NiO(21-30) surface in P6_3/mmc, hexagonal by r2SCAN+U => surface energy 1.79 J/m²
InSn3Sb in C2/m by r2SCAN+rVV10 => G-modulus 23 GPa, Young's modulus (Y) 60 GPa
ThVO4 in P2_1/c, monoclinic by HSE06 => formation energy from the elements -3.24 eV per atom
LiFe3PdAl5 in R3m, rhombohedral by PBEsol => ρ_calc 5.57 g cm⁻³, DOS at the Fermi level 0.76 per eV per atom
Ti2SeS2 in C2/m, monoclinic by HSE06+D3 => V/N 17.1 A^3/atom
LiIr2B in P4/mmm, tetragonal by r2SCAN => ρ_calc 13.82 g cm⁻³, decomposition energy (negative if stable) 516 meV per atom, cohesive energy 5.42 eV per atom, DOS at the Fermi level 0.67 per eV per atom
CrVO4-type VPO4 in Cmcm by r2SCAN+U => total magnetic moment per atom 0.00 μB per atom
Ti2Co3CuGa2 in Pn-3m, cubic, double counting: fixed, bands: pbesol, kelvin: 600 by PBEsol+DMFT at 600 K with a fixed double counting, paramagnetic => band gap of the paramagnetic state from DMFT 0.0 eV, m*/m_band (DMFT) 1.76, DMFT electronic specific heat coefficient per formula unit 34.3 mJ/(mol K²), largest long-time local moment (z component, paramagnetic DMFT) 0.42 μB, maximum instantaneous local moment along a single axis (DMFT) 1.60 μB
MnAl4 in Cmcm, orthorhombic by r2SCAN => total magnetic moment per atom 0.00 μB per atom
Hf3Tc4Zn in Im-3m, cubic by r2SCAN => ρ_calc 12.59 g cm⁻³, decomposition energy (negative if stable) 160 meV per atom, cohesive energy 5.96 eV per atom, DOS at the Fermi level 0.86 per eV per atom
BaPdSc2O6 in C2/m by r2SCAN => V/N 15.7 A^3/atom
CaCuAs in P4/nmm, tetragonal by derived from HSE06 under pressure (with r2SCAN's cells and pressures) => −Δ(Eg,dir − Eg) at ΔV/V = +1% (HSE06) 2 meV
CaCrSb in Pnma, orthorhombic by UppASD on a fit to orders in HSE06 => T_N used for spin dynamics 290 K
ZrPdB in P-3m1, trigonal by r2SCAN => formation energy from the elements -0.70 eV per atom
Sm2Nb2O7 in Fd-3m, cubic by r2SCAN (remark: 4f moments left out; the magnetic order is undecided) => total magnetic moment per atom 0.00 μB per atom
RhVO4 in Cmcm by r2SCAN => theoretical bandgap energy 0.77 eV